hexagonal Sc<sub>2</sub>GaN<sub>3</sub> (space group P-6m2), P3m1 order with 33% unlike pairs by PBE -> E<sub>form</sub> -1.22 eV atom⁻¹
monoclinic RbMnV<sub>2</sub>O<sub>7</sub> (space group P2/c) by r2SCAN -> maximum local spin moment 3.710 μB
trigonal InAsO<sub>4</sub> (space group P3<sub>1</sub>21) by PBEsol (remark: doubtful) -> m<sub>h</sub>* (harmonic average over directions) 5.774 m0
monoclinic MnFe<sub>3</sub> (space group P2/m) by WC -> magnetization M 1.86 Bohr magnetons per atom
thortveitite-type Mg<sub>2</sub>As<sub>2</sub>O<sub>7</sub>, -2% uniaxial strain along [100] by HSE06@PBE -> calculated smallest valence-to-conduction band gap at the same k-point 4.943 eV
trigonal CdHgS<sub>2</sub> (space group P3m1), -1% uniaxial strain along [0001] by PBEsol -> calculated E<sub>g</sub> 0.18 eV
HfSeTe, two-dimensional (2D) nanosheet, +2.4% biaxial strain in its plane by PBE -> mean NN distance 2.769 Å, out-of-plane distance between the outermost atoms 3.255 Å, shortest Hf–neighbor distance in the first coordination shell 2.695 Å, maximum first-shell Hf–neighbour separation r<sub>max</sub> 2.918 Å
Ba2LaTaO6 (space group R-3), +1% biaxial strain in the (0001) plane by HSE06@PBE -> calculated smallest valence-to-conduction band gap at the same k-point 5.419 eV